Crystal & Space group & Method & Remark & e14 [C m⁻²] & e36 [C m⁻²] \\
\hline
AgAlIn4Se8 & P-42m, tetragonal & r2SCAN+rVV10 and r2SCAN & signs depend on the cell's orientation & -0.22 & -0.31 \\